formula	symmetry	system	method	result
Al₂SnTe	I4̄2d	absolute temperature 600 K	r²SCAN+rVV10	frequency below which heat is carried in 100 nm grains (50%) 56 cm-1; frequency below which heat is carried in 100 nm grains (90%) 91 cm-1
SiTe2	Ibam	-	r²SCAN+rVV10	rms displacement at 298 K (Si, a) 0.150 Å; rms displacement at 298 K (Si, b) 0.154 Å; rms displacement at 298 K (Si, c) 0.142 Å; rms displacement at 298 K (Te, a) 0.158 Å; rms displacement at 298 K (Te, b) 0.171 Å; rms displacement at 298 K (Te, c) 0.163 Å